Simulation summary

| Formula | Symmetry | System | Method | Remark | ²⁹Si principal hyperfine coupling constant (smallest in magnitude) [MHz] | ²⁹Si principal hyperfine coupling constant (intermediate in magnitude) [MHz] | Silicon-29 hyperfine interaction along the principal axis of strongest coupling [MHz] |
|---|---|---|---|---|---|---|---|
| 3C-SiC | F-43m, No. 216 | interstitial Si (Si_i), 3C polytype, charge +2, spin 1, about C3v symmetry, nucleus: Si with 4 C at 1.83 Å and 6 Si at 2.38 to 2.40 Å, part of the defect and with the most spin | hybrid DFT (HSE06) | the ground state is unsure; the cell is far too small for this state; the isotropic part lacks core polarization | -0.03 | -3.23 | -3.23 |